Computed values

1. pristine TiN(100), reaction Ru(dmbd)(CO)3 → Ru(CO)3* + dmbd* (Ru(dmbd)(CO)3 = tricarbonyl(2,3-dimethylbutadiene)ruthenium) at a full inhibitor layer of aniline (bound by aniline → C6H6N* + ½ H2; 4.5 per nm²), 1.78 nm² surface unit cell, gas-phase pressure of 10 Pa: transition-state theory on rev-vdW-DF2//r²SCAN+rVV10 (remark: not checked against measurements; from a constrained structure, not a true saddle; its electronic state is in doubt; the inhibitors move aside, over an unknown barrier; with estimated vibrations) log10 of the rate constant of the reaction from the adsorbed state in s⁻¹ (250 °C) -48.1
2. a-HfO2 slab with 6.7 surface OH per nm², reaction O-H* + HfCp2Cl2 → O-Hf(C5H5)2Cl* + HCl (HfCp2Cl2 = dichlorobis(cyclopentadienyl)hafnium) at a full inhibitor layer of acetic acid (bound by AcOH + OH* → C2H3O2* + H2O; 6.7 per nm²), less one molecule per cell,, 1.19 nm² surface unit cell, gas-phase pressure of 10 Pa: transition-state theory on ωB97M-V//r²SCAN+rVV10 (remark: not checked against measurements; a lower path may exist; a surface atom is drawn up, over an unknown barrier; an unconfirmed saddle; one patch of a glass that a learned potential made; with estimated vibrations) log10 of the rate constant of the reaction from the adsorbed state in s⁻¹ (250 °C) -4.0
3. bare ruthenium(0001), reaction [C4H9S]* + Ta(NMe2)5 → NMe2* + [C4H9S]Ta(NMe2)4 (Ta(NMe2)5 = pentakis(dimethylamido)tantalum) at a full inhibitor layer of butanethiol (bound by BuSH → C4H9S* + ½ H2; 5.7 per nm²), less one molecule per cell,, 1.57 nm² surface unit cell, gas-phase pressure of 10 Pa: transition-state theory on rev-vdW-DF2//r²SCAN+rVV10 (remark: not checked against measurements; a structure isn't fully relaxed; an inhibitor lifts off the surface, over an unknown barrier; from a constrained structure, not a true saddle; with estimated vibrations) log10 of the rate constant of the reaction from the adsorbed state in s⁻¹ (250 °C) -52.8
4. a-Si3N4 with 4.3 NH2/nm² and 4.3 NH/nm², reaction EtSH → SEt* + H* (by S-H scission, opening one of the surface's Si-N bonds; EtSH = ethanethiol), 1.16 nm² surface unit cell, gas-phase pressure of 10 Pa: transition-state theory on optB88-vdW//r²SCAN+rVV10 (remark: r2SCAN+rVV10 missed its lab check on sticking probabilities; its edge-sharing tetrahedra may be unusually reactive; one patch of a glass that a learned potential made; the slab has a lower form; with estimated vibrations) log10 of the rate constant of the reaction from the adsorbed state in s⁻¹ (250 °C) 4.3
5. dehydrated amorphous SiO2 with 1.4 free OH groups per nm² and strained, exposed Si atoms, reaction Ge2H6 → GeH3* + GeH3* (opening one of the surface's Si-O bonds), 1.45 nm² surface unit cell, gas-phase pressure of 10 Pa: transition-state theory on optB88-vdW//r²SCAN+rVV10 (remark: r2SCAN+rVV10 missed its lab check on sticking probabilities; one patch of a glass that a learned potential made; the slab has a lower form; with estimated vibrations) log10 of the rate constant of the reaction from the adsorbed state in s⁻¹ (250 °C) -0.9
6. bare tungsten(110), reaction MoO2(acac)2 → C10H13MoO6* + H* (by C-H scission; MoO2(acac)2 = bis(acetylacetonato)dioxomolybdenum), 1.48 nm² surface unit cell, gas-phase pressure of 10 Pa: transition-state theory on optB88-vdW//r²SCAN+rVV10 (remark: r2SCAN+rVV10 missed its lab check on sticking probabilities; other bonds change too; the adsorbed molecule has a nearly broken bond) log10 of the rate constant of the reaction from the adsorbed state in s⁻¹ (250 °C) 12.7
7. a-Al2O3 slab with 7.2 surface OH per nm², reaction [C4H12NSi]* + Mo(CO)6 → [C4H12NSi]Mo(CO)5* + CO at a full inhibitor layer of bis(dimethylamino)dimethylsilane (bound by SiMe2(NMe2)2 + H* → SiC4H12N* + C2H7N; 1.8 per nm²), 1.11 nm² surface unit cell, gas-phase pressure of 10 Pa: transition-state theory on optB88-vdW//r²SCAN+rVV10 (remark: not checked against measurements; an unconfirmed saddle; one patch of a glass that a learned potential made; the slab has a lower form; with estimated vibrations) log10 of the rate constant of the reaction from the adsorbed state in s⁻¹ (250 °C) -6.6
8. bare Mo(110), reaction MoO2Cl2 → MoO2Cl* + Cl* at a full inhibitor layer of pyrrole (bound by pyrrole → C4H4N* + ½ H2; 4.6 per nm²), 1.54 nm² cell, gas at 10 Pa: transition-state theory on optB88-vdW//r²SCAN+rVV10 (remark: not checked against measurements; from a constrained structure, not a true saddle; the adsorbed precursor is ionized, so this holds only at about one per cell; the inhibitors move aside, over an unknown barrier; the top may be a constrained point on the way into the layer; with estimated vibrations) log10 of the rate constant of the reaction from the adsorbed state in s⁻¹ (400 °C) 9.1